crystal; space group; case; method; remark; result; experimental value
orthorhombic TaNbSe₅; No. 38; -; DFT (PBEsol); -; DOS near EF (about ±0.2 eV) 0.613 states/eV per atom; -
orthorhombic RuNbO₄; No. 65; (100)-plane biaxial strain: +2.4%; DFT (PBE); -; "DOS near EF (about ±0.2 eV) 0.621 states/eV per atom; largest atomic spin magnetic moment 0.001 Bohr magnetons"; -
In4BSb5; R3m; -; DFT (PBE); -; DOS near EF (about ±0.2 eV) 0.104 states/eV per atom; -
monoclinic LaAu₃SiAl; No. 10; -1.5% uniaxial deformation along [100]; DFT (PBE); -; "DOS near EF (about ±0.2 eV) 0.384 states/eV per atom; elastic strain energy 1.560 meV/atom; σ_uniaxial (tensile > 0) -1.672 GPa"; -
Au; -; -; DFT (PBEsol); -; "DOS near EF (about ±0.2 eV) 0.284 states/eV per atom; ⟨vF⟩ 13.37 10⁵ m/s; melting point 1084 K"; melting point 1064.4 °C (fcc, IPTS-68)
rock-salt TaC; -; -2% uniaxial deformation along [111]; DFT (PBE); -; "DOS near EF (about ±0.2 eV) 0.319 states/eV per atom; ⟨vF⟩ 9.389 10⁵ m/s; elastic strain energy 6.066 meV/atom; σ_uniaxial (tensile > 0) -8.622 GPa"; -
PdGeAs; F-43m; on the lattice of NiGeAs; DFT (r2SCAN); -; "DOS near EF (about ±0.2 eV) 0.474 states/eV per atom; ⟨vF⟩ 7.413 10⁵ m/s"; -
tetragonal BaMo₂As₂; No. 139; -; DFT (PBE); -; DOS near EF (about ±0.2 eV) 0.665 states/eV per atom; -
tetragonal Sr₂TiRuO₆; No. 87; -; DFT (PBEsol); -; "DOS near EF (about ±0.2 eV) 0.274 states/eV per atom; spin polarisation in the vicinity of the Fermi level -63.67 %; largest atomic spin magnetic moment 1.016 Bohr magnetons"; -
tetragonal InBSb₂; No. 115; -; DFT (PBE); doubtful; DOS near EF (about ±0.2 eV) 0.095 states/eV per atom; -
D022 TaAl₃; -; fixed TaGa₃ cell; DFT (PBEsol); -; "DOS near EF (about ±0.2 eV) 0.158 states/eV per atom; ⟨vF⟩ 3.648 10⁵ m/s; Drude ħω_p (rms average over x, y and z) 2.166 eV; ab-plane unscreened plasma frequency 2.053 eV; bare c-axis plasma frequency ωp,c 2.375 eV; bulk resistivity × MFP, directional mean 46.15 10⁻¹⁶ Ω m²"; -
trigonal ScBP₂; No. 164; -; DFT (r2SCAN); -; DOS near EF (about ±0.2 eV) 0.239 states/eV per atom; -
tetragonal CsO₂; -; (001)-plane biaxial strain: -2.4%; DFT-LDA; -; "DOS near EF (about ±0.2 eV) 2.016 states/eV per atom; ⟨vF⟩ 1.108 10⁵ m/s; elastic strain energy 6.857 meV/atom; mean biaxial stress (tension positive) -2.329 GPa"; -
orthorhombic TaWRu₂; No. 47; at p = 20 GPa; revPBE; -; "DOS near EF (about ±0.2 eV) 0.960 states/eV per atom; ⟨vF⟩ 4.627 10⁵ m/s"; -
tetragonal Sr₂AgO₄; No. 139; +1.5% uniaxial deformation along [100]; revTPSS; doubtful; DOS near EF (about ±0.2 eV) 0.127 states/eV per atom; -
hexagonal CaCdPb; No. 189; -; DFT (PBEsol); -; DOS near EF (about ±0.2 eV) 0.205 states/eV per atom; -
hexagonal FeTaP₂I₂; No. 187; (0001)-plane biaxial strain: -1.6%; PBE+D3(BJ); -; "DOS near EF (about ±0.2 eV) 0.551 states/eV per atom; spin polarisation in the vicinity of the Fermi level -19.90 %; largest atomic spin magnetic moment 1.167 Bohr magnetons; mean biaxial stress (tension positive) -2.749 GPa"; -
rhombohedral Zr₄C₃N; No. 166; +1.6% (101̄0) biaxial strain, out-of-plane dimension fixed; AM05; -; DOS near EF (about ±0.2 eV) 0.170 states/eV per atom; -
trigonal CuIr; No. 164; -; DFT (r2SCAN); -; DOS near EF (about ±0.2 eV) 0.763 states/eV per atom; -
hexagonal WMo₂C₃; No. 187; +1% uniaxial deformation along [11̄00]; optB88-vdW; -; DOS near EF (about ±0.2 eV) 0.202 states/eV per atom; -
monoclinic Co₂SnBi; No. 4; at p = 4 GPa; DFT (PBEsol); -; DOS near EF (about ±0.2 eV) 1.054 states/eV per atom; -
Ti3IrSi4; Pm; -; r²SCAN+rVV10; -; DOS near EF (about ±0.2 eV) 0.482 states/eV per atom; -
tetragonal Ti₂PdZn; No. 123; (001)-plane biaxial strain: -2%; vdW-DF; -; "DOS near EF (about ±0.2 eV) 1.165 states/eV per atom; ⟨vF⟩ 2.386 10⁵ m/s; elastic strain energy 2.441 meV/atom; mean biaxial stress (tension positive) -1.259 GPa"; -
cubic Rb₂PdAgF₆; No. 225; -; rev-vdW-DF2; -; DOS near EF (about ±0.2 eV) 0.381 states/eV per atom; -
trigonal BiCuCoSn; No. 156; fixed AuCuCoSn cell; DFT-LDA; -; "DOS near EF (about ±0.2 eV) 0.493 states/eV per atom; ⟨vF⟩ 5.986 10⁵ m/s"; -
hexagonal TaMoS₄; No. 187; at p = 3 GPa; PBE+D3(BJ); -; DOS near EF (about ±0.2 eV) 0.396 states/eV per atom; -
tetragonal NaZn₂Ge₂; No. 139; fixed SrZn₂Ge₂ cell; DFT (PBEsol); -; DOS near EF (about ±0.2 eV) 0.248 states/eV per atom; -
monoclinic FeCo; No. 12; fixed RuCo cell; DFT (PBE); -; "DOS near EF (about ±0.2 eV) 0.843 states/eV per atom; ⟨vF⟩ 3.329 10⁵ m/s; spin polarisation in the vicinity of the Fermi level -65.27 %; largest atomic spin magnetic moment 2.717 Bohr magnetons"; unstrained FeCo (Pm-3m): ordered moment 2.9 μB (for Fe, ordered alloy, neutron diffraction and magnetometer)
B27-TiB; -; sheared by +4.5% between the [001] and [010] axes; revTPSS; -; DOS near EF (about ±0.2 eV) 0.487 states/eV per atom; -
cubic Ni₂CuSb; No. 225; -; WC; -; "DOS near EF (about ±0.2 eV) 0.541 states/eV per atom; ⟨vF⟩ 5.844 10⁵ m/s"; -
SrAg2Si2; I4/mmm; +3% biaxial strain in the (001) plane; RPBE; -; DOS near EF (about ±0.2 eV) 0.324 states/eV per atom; -
L12 LaSn₃; No. 221; -; PBE+SOC; doubtful; DOS near EF (about ±0.2 eV) 0.628 states/eV per atom; -